DFT results

## ZrHfBa2O6 (space group #225), neutral Hf vacancy, 40-atom cell, μi = μi(pure element)
PET-OMat-S (machine-learned potential) results
formation energy: 16.09 eV

## Nb3BaO6 (space group #8), neutral O vacancy, 30-atom cell, μi = μi(pure element)
PBEsol results
formation energy: 5.25 eV

## GaIn2P2Sb (space group #156), neutral In vacancy (next to 1 P and 3 Sb), 24-atom cell, μi = μi(pure element)
PET-OMat-S (machine-learned potential) results
formation energy: 0.98 eV

## Ti8C5 (space group #166), neutral C vacancy (site 2 of 3), titanium-rich, 26 atoms/cell
MACE-MPA-0 (machine-learned potential) results
formation energy: -0.25 eV

## wurtzite aluminum nitride, neutral Al vacancy, aluminum-rich, 36 atoms/cell
SevenNet-0+D3(BJ) (machine-learned potential) results
formation energy: 9.96 eV

## TaWS3Se (space group #156), neutral W vacancy, 24-atom cell, μi = μi(pure element)
PBE results
remark: doubtful: it includes the strain energy of another functional's geometry
formation energy: 4.88 eV

## wurtzite MgO (space group P63mc), neutral O interstitial, 48-atom cell, O-rich
MACE-MPA-0+D3(BJ) (machine-learned potential) results
formation energy: 1.03 eV

## ZnCdMgTe3 (space group #156), neutral Zn-on-Mg antisite defect, 24-atom cell, μi = μi(pure element)
r2SCAN results
remark: doubtful: it includes the strain energy of another functional's geometry
formation energy: 1.09 eV

## VNbTa2N4 (space group #8), neutral vanadium-on-Ta antisite defect (site 1 of 2), 24-atom cell, μi = μi(pure element)
PBE results
formation energy: 0.17 eV

## hexagonal yttrium oxide (space group #164), neutral O vacancy (6-fold site), yttrium-rich, 30 atoms/cell
LDA results
remark: doubtful: it includes the strain energy of another functional's geometry
formation energy: 0.16 eV

## K2PdCl4 (potassium tetrachloropalladate(II)) (space group #123), neutral K vacancy, 28-atom cell, μi = μi(pure element)
MACE-MPA-0 (machine-learned potential) results
formation energy: 3.67 eV

## Al9NbTa2 (space group #12), neutral Ta vacancy, 24-atom cell, μi = μi(pure element)
LDA results
formation energy: 2.06 eV

## Sn4SiGe3 (space group #6), neutral Ge vacancy (site 3 of 3), 32-atom cell, μi = μi(pure element)
PET-OMAD-S (machine-learned potential) results
formation energy: 1.43 eV

## NiCu2 (space group Immm), neutral Cu vacancy, 27-atom cell, Cu-rich
PBEsol results
formation energy: 1.61 eV

## SiGe (space group #156), neutral Ge-on-Si antisite defect, silicon-rich, 36 atoms/cell
LDA results
remark: doubtful
formation energy: -0.06 eV

## Ge3Si (space group #156), neutral Ge vacancy (site 5 of 6), silicon-rich, 32 atoms/cell
LAK results
remark: doubtful: it includes the strain energy of another functional's geometry
formation energy: 2.89 eV